Computed values

ordered Ba0.5Sr0.5Al2 (F-43m), La_{Sr}, 1 in 4
functional: HSE06
substitutional energy: -1.0 eV

MoCrC2 (P-3m1), Ni_{Cr} (site 1 of 2), 1 in 8
functional: HSE06
substitutional energy: 1.2 eV

Ta2Nb4Si5 (C2/c), Hf_{Ta}, 1 in 8
functional: PET-OMAD-S (machine-learned potential)
substitutional energy: -0.1 eV

Nb14VPt (P4/mmm), Mo substituting for Nb (site 1 of 5), 1 in 28
functional: r2SCAN+SOC
substitutional energy: -0.2 eV

Rb2GeF6 (P63mc), Ra_{Rb} (site 1 of 2), 1 in 8
functional: r2SCAN+D3(BJ)
remark: doubtful: it includes the strain energy of another functional's geometry
substitutional energy: -0.3 eV

TiRuFeAl (F-43m), Os substituting for Ru, 1 in 8
functional: GGA-PBEsol
substitutional energy: 0.3 eV

CdInSbTe (R3m), Si_{Sb}, 1 in 7
functional: GGA-PBEsol
remark: doubtful
substitutional energy: 1.1 eV

PdHgRh2O6 (Cmmm), S_{O} (2-fold site), 1 in 18
functional: r2SCAN+D3(BJ)
substitutional energy: 1.3 eV